rev-vdW-DF2 gives the band of the antisymmetric deformation of CH3 bonded to C (2 modes per cell) at the reacting site after the step O-H* + Si(nPr)(OMe)3 → O-Si(nPr)(OMe)2* + MeOH on SiO2 (amorphous, surface OH: 4.1 nm⁻²) (1.5 nm² supercell) (remark: not checked against measurements; one small patch, and a learned potential made the glass; the product may have lower forms) an infrared intensity (per cell, field normal to the surface) of 3.4 km/mol.
ωB97M-V//ωB97X-D3(BJ) predicts that the gas-phase dissociative ionization e⁻ + guan → (CH3)2NC(N)NCH(CH3)2 + iPr⁺ + 2 e⁻ (parent molecule: the neutral radical of the N,N'-diisopropyl-2-dimethylamidoguanidinato ligand) (remark: not checked against measurements) has a thermochemical threshold energy at 0 K of 10.33 eV.
scalar-relativistic CCSD(T) gives an isolated pair of neutral Mo and Hg atoms (lowest electronic state found, relative to the separate atoms) (remark: not checked against measurements) an interaction energy (2.4 Å apart) of 0.681 eV, an interaction energy (2.6 Å apart) of 0.067 eV and an interaction energy (2.8 Å apart) of -0.160 eV.
harmonic transition-state theory on RPBE//rev-vdW-DF2 gives the reaction Ru(C6H6)(chd)* → Ru(C6H6)* + chd* on Ru/Si-terminated CsCl-type RuSi(110) (chd: 1,3-cyclohexadiene) (remark: only an estimate, as no saddle converged) a log10 of the backward rate constant in s⁻¹ (300 °C, per site at unit coverages) of -24.7 and a log10 of the reaction probability per collision from the gas (300 °C) of -35.7.
r²SCAN ΔSCF on r²SCAN+rVV10 geometries gives an S atom (bonded to 3 O and C) of intact adsorbed MeSO3H on Mo(110) with half a monolayer of O adsorbed at three-fold hollows in a (2×1) pattern (at a coverage of 0.89/nm²) (remark: not checked against measurements; at best metastable, as a reacted form is lower) a core-level S 2p3/2 binding-energy shift (relative to S bonded to 3 O and C in gaseous MeSO3H, after adding the adsorbate-free surface's work function) of -1.13 eV, an initial-state part of the S 2p3/2 shift (relative to S bonded to 3 O and C in gaseous MeSO3H, after adding the adsorbate-free surface's work function) of 0.98 eV and a final-state (screening) part of the S 2p3/2 shift (relative to S bonded to 3 O and C in gaseous MeSO3H, after adding the adsorbate-free surface's work function) of -2.11 eV.
scalar-relativistic Hartree-Fock predicts that a free pair of neutral chlorine and argon atoms (lowest state found, referenced to the free atoms) (remark: not checked against measurements) has an interaction energy (2.8 Å apart) of 0.234 eV and an interaction energy (3 Å apart) of 0.118 eV.
r²SCAN+rVV10 gives the ligand transfer F* + Si(CH3)4 → CH3* + SiF(CH3)3, which hands CH3 to a top Hf atom (originally bonded to 5 F and 1 O) on amorphous HfO2 film surface carrying 6.7 fluorine atoms per nm² (surface unit cell of 1.19 nm²) (remark: one patch of a glass that a learned potential made; the surface is metastable, as it has a lower form) a Bader charge of the reacting Hf atom at the transition state of 2.78 e, a Bader charge of the reacting F atom at the transition state of -0.84 e, a Bader charge of the reacting Si atom at the transition state of 2.93 e and a Bader charge of the reacting C atom at the transition state of -0.61 e.
r²SCAN+rVV10 predicts that SiH2Cl2 on GaN(0001) terminated by a 3:1 mix of NH2 and NH3 on the top Ga atoms (undissociated, 0.95 molecules/nm²) (remark: the slab has an unscreened polarization field) has a shortest nonbonded distance from adsorbate Cl to surface H of 2.85 Å, a largest change in Si-Cl bond length on adsorption of 0.008 Å and a largest change in Si-H bond length on adsorption of -0.002 Å.